Calculated properties

iridium dioxide (IrO₂) [P4₂/mnm] by PBEsol => bulk resistivity at room temperature 8.0 μΩ-cm [experiment: resistivity 50 μΩ cm (300 K)]